ZrTiRh2 (P4/mmm) by r2SCAN => formation energy -0.82 eV per atom
V$_{4}$FeRu (#123) by r2SCAN => site moments (Fe) 2.27 μB, site moments (Ru) -0.22 μB
LaRhZn (Pnma) by r2SCAN => states at the Fermi level per eV per atom of its element (La 5d) 0.63, states at the Fermi level per eV per atom of its element (La 4f) 0.085, states at the Fermi level per eV per atom of its element (Rh 4d) 0.25, states at the Fermi level per eV per atom of its element (Zn 3d) 0.007
aluminum vanadate (#63) by r2SCAN => mean Bader basin volume (Al) 3.3 Å³, mean Bader basin volume (V) 7.4 Å³, mean Bader basin volume (O) 13.5 Å³
LaAuTe (#129) by r2SCAN+rVV10 => absorption of a small sphere in water (400 to 700 nm) 14 μm²/μm³, absorption of a small sphere in water (700 to 1350 nm) 2.2 μm²/μm³
Na$_{2}$Pb$_{3}$ThSe$_{6}$ (#12) by r2SCAN shifted to the HSE06 gap + SOC => refractive index at 589 nm (along b) 3.47, refractive index at 589 nm (along a) 3.49, refractive index at 589 nm (perpendicular to the ab plane) 3.62
MnFeAl$_{2}$ (#139) by r2SCAN => resistivity times mean free path along worst axis 17.4 ×10⁻¹⁶ Ω m²
Ti$_{9}$InAl$_{2}$ (#123) by r2SCAN => largest spin moment within a sphere 0.56 μB, mean spin splitting in the top 1 eV of filled states 0.055 eV, mean spin splitting in the bottom 1 eV of empty states 0.061 eV, largest spin polarisation of a current 16 %, best other order less best altermagnet -9.3 meV per magnetic atom
Sr$_{2}$PdCuSb$_{2}$ (#187) by r2SCAN+rVV10 => volume 26.4 Å³ per atom
Rh3CuGa2 (P-3m1) by r2SCAN => formation energy -0.56 eV per atom
Ca$_{2}$Rh$_{2}$Si (#15) by r2SCAN => permittivity at 633 nm (ε1) 2.7, permittivity at 633 nm (ε2) 17
Ti$_{2}$FeCoRh$_{2}$Al$_{2}$ (#115) by r2SCAN => log moment slope with log volume 1.41, hydrostatic bulk modulus 201 GPa
phosphorus sesquisulfide (#62) by HSE06 => theoretical band gap 3.24 eV
ZnGa2Al4 (P21/m) by r2SCAN => resistivity times mean free path along worst axis 8.34 ×10⁻¹⁶ Ω m²
C$_{26}$H$_{18}$N$_{8}$O$_{6}$ (#2) by r2SCAN+rVV10 => electrons per atom (filled shells, N 2p) 3.6, band centre from the valence band top (filled shells, N 2p) -4.57 eV
NbRuIrPt (#47) by r2SCAN => plasma frequency 5.57 eV, rms Fermi velocity 6.81 ×10⁵ m/s, resistivity times mean free path 11.3 ×10⁻¹⁶ Ω m², lowest plasma frequency 5.09 eV, highest plasma frequency 6.10 eV, resistivity times mean free path along best axis 9.32 ×10⁻¹⁶ Ω m²
AuSc4N3 (P63/mmc) by r2SCAN => plasma frequency 3.24 eV, rms Fermi velocity 4.00 ×10⁵ m/s, resistivity times mean free path 22.2 ×10⁻¹⁶ Ω m², lowest plasma frequency 1.80 eV, highest plasma frequency 3.76 eV, resistivity times mean free path along best axis 17.5 ×10⁻¹⁶ Ω m²
Sc$_{2}$Ni$_{4}$Zn$_{3}$ (#64) by r2SCAN => volume 14.0 Å³ per atom
Ba4CaMg5 (P4/mmm) by r2SCAN => shear modulus 11.8 GPa, Young's modulus 29.1 GPa, Poisson ratio 0.23, density 2.97 g/cm³, hydrostatic bulk modulus 17.9 GPa, universal anisotropy index 1.6
Ba$_{2}$MnZrS$_{5}$ (#36) by r2SCAN+rVV10 => mean Bader charge (Ba) 1.48 e, mean Bader charge (Mn) 1.17 e, mean Bader charge (Zr) 2.20 e, mean Bader charge (S) -1.27 e
Rh$_{3}$InSnS$_{2}$ (#166) by r2SCAN => mean Bader basin volume (Rh) 16.8 Å³, mean Bader basin volume (In) 17.3 Å³, mean Bader basin volume (Sn) 18.9 Å³, mean Bader basin volume (S) 18.9 Å³
MnNbMoO6 (P42nm) by r2SCAN+U => formation energy -2.41 eV per atom
C5H4CoNO3P (P21/c) by r2SCAN+rVV10 => electrons per atom (filled shells, N 2p) 3.2, band centre from the valence band top (filled shells, N 2p) -5.43 eV, electrons per atom (filled shells, H 1s) 0.6, band centre from the valence band top (filled shells, H 1s) -6.66 eV, electrons per atom (filled shells, Co 3d) 7.2, band centre from the valence band top (filled shells, Co 3d) -1.99 eV
C6H16F2N2O6SU (P-1) by r2SCAN+rVV10 => elastic constant (C24) 1.6 GPa, elastic constant (C25) -1.3 GPa, elastic constant (C26) 7.3 GPa, elastic constant (C34) -4.9 GPa, elastic constant (C35) 3.9 GPa, elastic constant (C36) -0.4 GPa